Computed values

r²SCAN gives the (001) surface of HfSiSe in P4/nmm a r²SCAN ΔE_ads(H) of 0.85 eV.
r²SCAN gives a (010)-oriented surface of Ca2 Pt1 Sr1 in Cmcm, orthorhombic a r²SCAN ΔE_ads(H) of -0.66 eV, a *CO adsorption energy ΔE from r2SCAN of -1.491 eV and an atomic hydrogen adsorption energy minus CO adsorption energy from the r²SCAN meta-GGA of 0.83 eV.
r²SCAN gives a (21-31)-oriented surface of Co4 Ga3 Ge1 in R3, rhombohedral a r²SCAN ΔE_ads(H) of -0.43 eV, a r²SCAN ΔE_ads(S) of -1.71 eV and a hydrogen adsorption energy minus sulfur adsorption energy with the r2SCAN meta-GGA functional of 1.29 eV.
r²SCAN predicts that Cu8 Li3 Y1 in P3m1, trigonal has a r²SCAN ΔE_ads(H) of -0.68 eV.